| crystal | system | theory | remark | result |
|---|---|---|---|---|
| a 4-layer stack of WS2 in AbA CaC AbA BcB stacking | sites lettered from the bottom, anions in capitals | rev-vdW-DF2 with spin-orbit coupling | not checked against measurements | site-averaged electrostatic potential difference φ_2 − φ_1 (layers indexed bottom to top) 67.9 mV; site-averaged electrostatic potential difference φ_3 − φ_2 (layers indexed bottom to top) -60.2 mV; site-averaged electrostatic potential difference φ_4 − φ_3 (layers indexed bottom to top) -68.4 mV |
| a 5-layer stack of BN in Ab Ba Ac Cb Bc stacking | sites lettered from the bottom, anions in capitals | rev-vdW-DF2 | not checked against measurements | site-averaged electrostatic potential difference φ_2 − φ_1 (layers indexed bottom to top) 30.7 mV; site-averaged electrostatic potential difference φ_3 − φ_2 (layers indexed bottom to top) 139.7 mV; site-averaged electrostatic potential difference φ_4 − φ_3 (layers indexed bottom to top) 138.0 mV; site-averaged electrostatic potential difference φ_5 − φ_4 (layers indexed bottom to top) -24.3 mV |
| 5-layer stack of WSe2 in AbA BaB AcA CaC AcA stacking | sites lettered from the bottom, anions in capitals | LDA | not checked against measurements | site-averaged electrostatic potential difference φ_2 − φ_1 (layers indexed bottom to top) 12.1 mV; site-averaged electrostatic potential difference φ_3 − φ_2 (layers indexed bottom to top) -63.0 mV; site-averaged electrostatic potential difference φ_4 − φ_3 (layers indexed bottom to top) -1.1 mV; site-averaged electrostatic potential difference φ_5 − φ_4 (layers indexed bottom to top) -13.2 mV |
| a 4-layer stack of MoS2 in AbA BcB CbC AcA stacking | sites lettered from the bottom, anions in capitals | rev-vdW-DF2 | not checked against measurements | site-averaged electrostatic potential difference φ_2 − φ_1 (layers indexed bottom to top) -53.0 mV; site-averaged electrostatic potential difference φ_3 − φ_2 (layers indexed bottom to top) 0.0 mV; site-averaged electrostatic potential difference φ_4 − φ_3 (layers indexed bottom to top) 53.0 mV |
| multilayer MoSe$_2$ with 4 layers in AbA–BcB–CbC–BcB registry | sites lettered from the bottom, anions in capitals | r2SCAN+rVV10 | not checked against measurements | site-averaged electrostatic potential difference φ_2 − φ_1 (layers indexed bottom to top) -39.9 mV; number of electrons transferred per unit area from layer 1 to layer 2 above it 1.41 ×10¹² cm⁻²; site-averaged electrostatic potential difference φ_3 − φ_2 (layers indexed bottom to top) -1.4 mV; number of electrons transferred per unit area from layer 2 to layer 3 above it -0.02 ×10¹² cm⁻²; site-averaged electrostatic potential difference φ_4 − φ_3 (layers indexed bottom to top) -7.4 mV; number of electrons transferred per unit area from layer 3 to layer 4 above it 0.09 ×10¹² cm⁻² |
| 4-layer stack of H-MoTe2 in AbA BcB CaC AbA stacking | sites lettered from the bottom, anions in capitals | LDA | not checked against measurements | site-averaged electrostatic potential difference φ_2 − φ_1 (layers indexed bottom to top) -54.8 mV; site-averaged electrostatic potential difference φ_3 − φ_2 (layers indexed bottom to top) -69.6 mV; site-averaged electrostatic potential difference φ_4 − φ_3 (layers indexed bottom to top) -79.8 mV |
| stack of α-In2Se3-type In2S3 (fourfold side up), α-In2Se3-type In2S3 (fourfold side down) and α-In2Se3-type In2S3 (fourfold side down) (bottom to top) in AcBbA BcCaB CaAbC stacking | sites lettered from the bottom, anions in capitals | LDA | not checked against measurements; rough, as the gap is nearly or fully closed | site-averaged electrostatic potential difference φ_2 − φ_1 (layers indexed bottom to top) 129.7 mV; site-averaged electrostatic potential difference φ_3 − φ_2 (layers indexed bottom to top) -1242.0 mV |